{"formula": "BaCu2O2", "sg": "I41/amd", "case": "uniaxially strained by +2% along [100], zero transverse strain", "xc": "r2SCAN", "hole eff. mass (directional harmonic avg.) [m₀]": 0.993, "elastic strain energy [meV per atom]": 1.743, "uniaxial stress σ (positive in tension) [GPa]": 1.964}
{"formula": "Mg8SeTe7", "sg": "Fmm2", "case": "under biaxial strain of -1.5% in the (100) plane", "xc": "TASK", "hole eff. mass (directional harmonic avg.) [m₀]": 0.603}
{"formula": "face-centered cubic Ar", "xc": "LDA", "remark": "doubtful", "hole eff. mass (directional harmonic avg.) [m₀]": 3.239}
{"formula": "C12H10CuN12", "sg": "P-1", "case": "+0.75% biaxial strain in the (001) plane", "xc": "rVV10", "remark": "doubtful", "hole eff. mass (directional harmonic avg.) [m₀]": 3.914}